First-principles data

* Co2ZrGe2 [I4/mmm, No. 139]: r²SCAN imaginary part of the interband dielectric function at 0.5 eV 62, imaginary part of the interband dielectric function at 0.75 eV 38, imaginary part of the interband dielectric function at 1 eV 29, imaginary part of the interband dielectric function at 1.25 eV 21, imaginary part of the interband dielectric function at 1.5 eV 16, imaginary part of the interband dielectric function at 2 eV 14
* KHg(BC3N3)(CN) [P21/c]: r²SCAN avg. Bader vol. (K) 21.3 Å3, avg. Bader vol. (Hg) 26.4 Å3, avg. Bader vol. (B) 3.6 Å3, avg. Bader vol. (C) 12.5 Å3, avg. Bader vol. (N) 22.6 Å3
* Pd4Nb5Si4 [I4/m, No. 87]: r²SCAN formation energy per atom -0.7 eV atom⁻¹
* Ba2Sr2Ga3 [C2/m]: r²SCAN ρλ product along the least favorable axis 51.9 ×10⁻¹⁶ Ω m²
* Mg3P2 [P42/nmc, No. 137]: r2SCAN shifted to the HSE06 gap computed absorption onset energy minus bandgap 0.88 eV, photon energy hν at the 10 per micron onset of direct absorption 3.58 eV, optical absorption coefficient for vertical transitions at a wavelength of 589 nm 0.00 per μm, photovoltaic efficiency limit of a 0.5 μm film from direct optical transitions 4.1 %
* C28H22Cd3O20P4 [P-1, No. 2]: r2SCAN+rVV10 3p orbital population per P atom (occupied states) 1.3, normalized first moment of the occupied P 3p projected density of states about the VBM -5.54 eV, 2p orbital population per O atom (occupied states) 4.9, normalized first moment of the occupied O 2p projected density of states about the VBM -3.27 eV
* SnAu3Ca2 [Fmmm, No. 69]: r²SCAN L* (CIELAB colour) 76, color coordinate a* 9, b* (CIELAB color) 3, chroma C* 10
* NpNd2Rb2S6 [C2/m, No. 12]: r2SCAN+rVV10 shortest Np–S bond length 2.70 Å, shortest Nd–S bond length 2.84 Å, shortest Rb–S bond length 3.34 Å
* FeAcBaO4 [I4mm, No. 107]: r2SCAN+U main component Vzz of the EFG tensor at Ac -14.7 ×10²¹ V/m², actinium electric field gradient (EFG) asymmetry parameter 0.00
* Zn10LaCa [Pmmm, No. 47]: r²SCAN imaginary part of the interband dielectric function at 3 eV 13, imaginary part of the interband dielectric function at 5 eV 5.7
* ordered Hf0.75Zr0.25Rh [R-3m, No. 166]: r²SCAN N(EF) including spin-orbit coupling 0.79 per eV per atom, cohesive energy with SOC 6.46 eV atom⁻¹
* NbRbCs2Br8 [P2/m, No. 10]: HSE computed band gap 1.1 eV